Computed values

Crystal; Symmetry; Case; Theory; Remark; Result
platinum dialuminide; #225; interstitial nitrogen diffusion; r²SCAN + harmonic transition-state theory; "not checked against measurements; a lower, broken-up form of the interstitial isn't counted"; "log₁₀ D (D in m²/s) at 100 °C -13.6; log₁₀ D (D in m²/s) at 400 °C -10.4; log₁₀ D (D in m²/s) at 800 °C -8.9; effective activation energy of diffusivity, −k_B d(ln D)/d(1/T), at 400 °C 0.54 eV; log₁₀[D₀/(m² s⁻¹)] at 400 °C -6.3"
Zr(NMe2)4 adsorbed on hydroxylated monoclinic HfO2(-111), with 2.3 terminal OH and 2.3 bridging OH per nm²; -; adsorbed without dissociation, 0.76/nm²; r²SCAN+rVV10; at best metastable, as a reacted form is lower in r2SCAN+rVV10; "shortest bond from adsorbate N to surface Hf 2.34 Å; shortest bond from adsorbate Zr to surface O 2.17 Å; smallest H-acceptor separation among surface-donated O-H···N hydrogen bonds 1.74 Å; largest Zr-N bond length change upon adsorption 0.293 Å; largest C-N bond length change upon adsorption 0.039 Å; largest C-H bond length change upon adsorption -0.013 Å"
a-InGaO (In:Ga = 2:1); -; "Ga atom (bonded to 5 O; 2.06 Å from the defect) at an O vacancy holding one H (charge +1; as H on metal; the missing O was bonded to 1 In and 2 Ga; nearest metals Ga at 2.1 Å, Ga at 2.5 Å, In at 3.1 Å, Ga at 3.2 Å and Ga at 3.6 Å)"; DFT-r2SCAN; "not checked against measurements; a learned potential made the glass; without the cell's charged background, about 0.2 eV higher per unit of positive charge; with the core hole its sign may differ"; "initial-state Ga 1s core-level binding energy shift relative to the Ga average in the defect-free film 0.06 eV; Ga 1s binding energy shift in the initial-state approximation, relative to the same atom without the defect 0.20 eV"
clean (001) surface of C54-TiSi2; -; reaction RuO4 → Ru* + O* + O* + O* + O* (in which further bonds part too), cell footprint 1.57 nm², gas pressure set to 10 Pa; transition-state theory on r²SCAN+rVV10; "this method missed its lab check on sticking probabilities; a higher saddle may lie on the way; a lower path may exist; other bonds change too; the slab has a lower form"; "decadic logarithm of the reverse reaction rate constant, k in s⁻¹, at 250 °C -5.5; log10 of the reactive sticking probability at 250 °C 0.0"
polar orthorhombic ZrO2 (space group 29) with cation-site Sr at 3.12% and compensating O vacancies on 1.56% of the O sublattice; -; film orientation (111), biaxial strain -1%, alloy model: one Zr31SrO63 SQS, domain state: single, tensor axes: 1 = long axis, 3 = P direction from the fluorite reference; DFT (LDA); not checked against measurements; d33,f along the film normal -3.29 pm/V
rhodium aluminide; #221; freestanding 0.63-nm-thick (110)-oriented thin film, slab of 3 atomic layers, ordered Cl adlayer (8 atoms/nm²) on the top surface, 300 K, transport along [001], projected onto atomic spheres; DFT-r2SCAN; the adsorbed atoms are so close that they probably repel and overlap; "relative contribution of adsorbed chlorine to the ballistic conductance 4.2 %; fraction of the ballistic conductance carried by layer 1 from the top (Al/Rh) 32.8 %; fraction of the ballistic conductance carried by layer 2 from the top (Al/Rh) 28.5 %; fraction of the ballistic conductance carried by layer 3 from the top (Al/Rh) 34.4 %"
bare Pt(111) surface; -; one impact of a neutral 6.8 eV Xe atom, projectile launched 30° from the normal, aimed to miss one top-layer platinum atom by 0.83 Å and another by 1.94 Å, 0 K substrate; r²SCAN molecular dynamics; "not checked against measurements; one trajectory, not a mean"; final count N_broken of broken slab bonds 0.00
aqueous equilibrium [Cu(NH3)3]⁺ + NH3 ⇌ [Cu(NH3)4]⁺; -; -; PBE0-D3(BJ)/SMD//B3LYP-D4 with no outer waters; "the same calculation in ωB97M-V/SMD missed its lab check; the method's mean absolute error on like measurements is 8.8 log units"; log₁₀ K_bind (25 °C) -1.6
amorphous InGaZnO4 (cooled at 3 K/ps); -; "O atom (bonded to 3 In and 1 Ga; 3.86 Å from the defect) at an O vacancy holding one H (charge +1; as H on metal; the missing O was bonded to 2 In and 1 Ga; nearest metals Ga at 1.8 Å, In at 2.0 Å, In at 2.4 Å, Zn at 3.2 Å and Zn at 3.3 Å)"; DFT-r2SCAN; "not checked against measurements; a learned potential made the glass; without the cell's charged background, about 0.2 eV higher per unit of positive charge; with the core hole its sign may differ"; "initial-state O 1s core-level binding energy shift relative to the O average in the defect-free film 0.97 eV; O 1s binding energy shift in the initial-state approximation, relative to the same atom without the defect 0.12 eV"
initially bare AlN(10-10), after adsorbing 3.2 HCl per nm²; -; reaction HCl(g) → HCl(surface, split or whole), 0.93 nm² cell; RPA@PBEsol//r²SCAN+rVV10; not checked against measurements; mean energy change of the reaction on going from zero to this coverage -3.35 eV
shorted ZrO2-based FeCAP (Pca21 phase, (111) orientation) with CoSi2(111) electrodes terminated by silicon; -; 6 cation planes thick, fluorite-type CoSi2 strained to fit the film, abrupt single-domain model, polarization counted from cubic fluorite, at the interface that the polarization points away from; r²SCAN+rVV10; not checked against measurements; "surface density of contacts between the film's O and the electrode's Si 6.6 per nm²; shortest contact distance between film O and electrode Si atoms 1.69 Å; average O(film)–Si(electrode) bond length 1.74 Å; surface density of contacts between the film's Zr and the electrode's Si 19.7 per nm²; shortest contact distance between film Zr and electrode Si atoms 3.09 Å; average Zr(film)–Si(electrode) bond length 3.28 Å"
Al adatom on a C15 Al2La(111) slab terminated by La atoms; -; non-reconstructed surface; DFT-PBEsol; "not checked against measurements; another, rearranged cut of this plane is lower; this ideal face wouldn't be stable in equilibrium"; effective formation energy E_f,eff at T = 300 °C, referenced to the stoichiometric bulk 1.09 eV
BN; F-43m; interstitial Cu, charge -1; r²SCAN + T-matrix; "not checked against measurements; the defect's scattering is probably a little low; a weak resonance can come from the cell's size"; phonon-scattering resonance frequency f_res 5.4 THz
polar orthorhombic Hf0.5Zr0.5O2 (space group 29) with cation-site Ba at 6.25% and compensating O vacancies on 3.12% of the O sublattice; -; fully relaxed, single Hf15Zr15Ba2O62 SQS; r²SCAN+rVV10; -; "tr(ε^S)/3 (static, relative) 23.5; static dielectric constant along the long a axis at fixed strain 21.2; ε_22^S (static) 23.4; ε_33^S (static, polar axis c) 25.9"
glassy SiO2; -; reaction Si-O + HBr → Si-Br + H-O of one molecule with one Si-O bond, state: before adding the molecule, site: one bond picked for low E_TS, r = 1.64 Å, attacked Si coordination: 4 O, leaving O coordination: 2 Si at 128° to the bond; r²SCAN+rVV10; a learned potential made the glass; "Bader charge on the attacked Si atom 3.26 e; atoms-in-molecules (AIM) net charge of the leaving oxygen -1.62 e"
Al3Sc(111) slab with Al/Sc termination and a CHC adsorbate layer; -; periodic surface cell of 1.16 square nanometres; r²SCAN+rVV10//rev-vdW-DF2; not checked against measurements; ΔE_f per adsorbate at 0.9 nm^-2 vs. CH4(g) and H2(g), mean 3.14 eV
the reaction CuO(acac)* → Cu(acac)* + O* on Cu(111); -; acac: acetylacetonate; rev-vdW-DF2; "this method missed its lab check; the saddle has no imaginary mode on a rigid slab"; intrinsic activation energy of the surface step, from the adsorbed reactant 0.46 eV
Sb_Si substitutional defect at the Σ11 (113) symmetric [1-10]-tilt grain boundary in fluorite CoSi2; -; one solute per 0.94 nm² of boundary area; DFT-PBEsol; not checked against measurements; segregation energy at the most stable site, relative to a substitutional site in bulk CoSi2 (negative = favorable segregation) -0.58 eV
cassiterite (tin(IV) oxide); -; Ga_Sn center, charge 0, spin 1/2, about C2v symmetry, nucleus: Sn with 6 O at 2.05 to 2.09 Å, 3.72 Å from the atom with the most spin, mean of 2 alike; DFT-HSE06; the isotropic part lacks core polarization; "A(¹¹⁹Sn) principal value (smallest in magnitude) 14.8 MHz; principal ¹¹⁹Sn hyperfine coupling constant of intermediate magnitude 16.0 MHz; largest-magnitude ¹¹⁹Sn A-tensor principal component 16.2 MHz"
second transition state in the aqueous oxidation of the Si-Si bond of SiH2F-SiH3 (a cluster model of silicon) by HO2⁻; -; "3 further explicit waters, etchant at 1 mol/L, multistep oxidation; at this point: Si-O forms and Si-O breaks"; B3LYP-D4/C-PCM; -; "r(Si–Si_leaving) 2.346 Å; imag. freq. (abs. value) 67 1/cm; Si···O distance for the bond being formed 2.958 Å; ∠(incoming group···central atom–leaving group) 44 deg"
crystalline Si2Br6; -; crystalline molecular solid, C2/m symmetry, primitive-cell Z = 1; r²SCAN-D4//rev-vdW-DF2; the same calculation in rev-vdW-DF2 missed its lab check on differences between like compounds; "magnitude of the static lattice energy (vibrations neglected) 73.2 kJ/mol; molar sublimation enthalpy Δ_subH_m(298 K) 68.3 kJ/mol; D4 dispersion contribution to the static sublimation energy 49.3 kJ/mol"
a fault with a vector of about [0.6 -0.7 0.5], which began as the Ir-rich antiphase boundary on (2 1 0) with displacement vector 1/2[1 -1 1] in CsCl-type IrAl; -; -; DFT-PBEsol; "not checked against measurements; it slid to another displacement vector as it relaxed"; APB formation energy per unit area, elemental Al as the reservoir 2.526 J/m2
wet-etch step in which HF in water breaks the Si-Ge bond of the SiGe cluster model Si(GeH3)(OH)2-GeH3; -; 1 M etchant, 3 more waters treated explicitly, associative channel; ωB97M-V/SMD//B3LYP-D4; "this method missed its lab check; ωB97M-V's barriers for Ge and SiGe are far above those from measured etch rates"; "Gibbs free energy barrier at 25 °C (largest rise from the reactants or any preceding minimum) 53.7 kJ/mol; log10 of the Eyring rate constant per bond (s⁻¹) at 25 °C and 1 M etchant 3.4; base-10 logarithm of the second-order rate constant per bond in L/(mol·s) from the Eyring equation at 25 °C and infinite dilution 3.4"
amorphous Ta2O5 with 4.7 OH/nm²; -; "reaction Ru(tmm)(CO)3 → Ru(tmm)(CO)2* + CO (Ru(tmm)(CO)3 = tricarbonyl(trimethylenemethane)ruthenium) at a full inhibitor layer of ethanol (bound by EtOH + OH* → C2H5O* + H2O; 4.7 per nm²), less one molecule per cell,, cell footprint 1.27 nm², gas pressure set to 10 Pa"; transition-state theory on HSE06-D3(BJ)//r²SCAN+rVV10; "not checked against measurements; a higher saddle may lie on the way; from a constrained structure, not a true saddle; one patch of a glass that a learned potential made; the constraint may raise the top; the slab has a lower form; with estimated vibrations"; "lg(r_net / s⁻¹) per site, competing pathways excluded, T = 150 °C -36.4; lg(r_net / s⁻¹) per site, competing pathways excluded, T = 250 °C -29.6; lg(r_net / s⁻¹) per site, competing pathways excluded, T = 350 °C -25.0"